Calculated properties

At the PBEsol level, rock-salt TiN in Fm-3m (+3% biaxial strain in the (110) plane, other dimensions held) shows a N(E) within ~0.2 eV of EF of 0.424 states/eV per atom and a Fermi velocity averaged over the Fermi surface of 6.977 10⁵ m/s.
At the PBE level, In5P3Bi2 in I-4m2, tetragonal (cell parameters taken from In5P3Sb2) (remark: doubtful) shows a N(E) within ~0.2 eV of EF of 0.029 states/eV per atom.
According to PBEsol, CSn3 in P-4m2 has a N(E) within ~0.2 eV of EF of 0.358 states/eV per atom and a Fermi velocity averaged over the Fermi surface of 8.165 10⁵ m/s.
At the r2SCAN level, HfNbTi2Si4 in Pmmm (at 7.5 GPa) shows a N(E) within ~0.2 eV of EF of 0.480 states/eV per atom.
At the PBEsol level, fluorite-type cobalt disilicide in Fm-3m, cubic (+1.6% biaxial strain in (001), no Poisson relaxation) shows a N(E) within ~0.2 eV of EF of 0.354 states/eV per atom, a Fermi velocity averaged over the Fermi surface of 7.310 10⁵ m/s, a strain energy Es of 8.007 meV per atom and a mean in-plane stress σ∥ (positive = tensile) of 6.260 GPa.
According to PBE, Ni3AgCu2Sn2 in Pmm2, orthorhombic (ε_biax = +2.4% in the (001) plane) has a N(E) within ~0.2 eV of EF of 0.588 states/eV per atom, a strain energy Es of 7.629 meV per atom and a mean in-plane stress σ∥ (positive = tensile) of 3.393 GPa.
At the PBEsol level, hexagonal molybdenum phosphide (+3.6% biaxial strain in (0001), no Poisson relaxation) shows a N(E) within ~0.2 eV of EF of 0.477 states/eV per atom, a Fermi velocity averaged over the Fermi surface of 5.318 10⁵ m/s, a strain energy Es of 51.97 meV per atom and a mean in-plane stress σ∥ (positive = tensile) of 15.20 GPa.
At the r2SCAN level, TaPbSe2 in P-6m2, hexagonal (sheared by +6.75% between the [0001] and [1-100] axes) shows a N(E) within ~0.2 eV of EF of 0.420 states/eV per atom and a Fermi velocity averaged over the Fermi surface of 5.214 10⁵ m/s.
According to PBE, ordered Zr0.5Ti0.5 in P-3m1, trigonal has a N(E) within ~0.2 eV of EF of 1.032 states/eV per atom and a Fermi velocity averaged over the Fermi surface of 2.507 10⁵ m/s.
According to LAK, CoNiGeSi in Pmm2, orthorhombic (ε_biax = -1% in the (100) plane) (remark: doubtful: the average over energy may be far from the value at the Fermi level itself, and can even change the other way) has a N(E) within ~0.2 eV of EF of 0.530 states/eV per atom.
At the PBE+D3(BJ) level, TiPtSe4 in P2/m (remark: doubtful) shows a N(E) within ~0.2 eV of EF of 0.270 states/eV per atom.
According to TPSS, Si4GeSn3 in P2 (+3% uniaxial strain along [010]) has a N(E) within ~0.2 eV of EF of 0.038 states/eV per atom.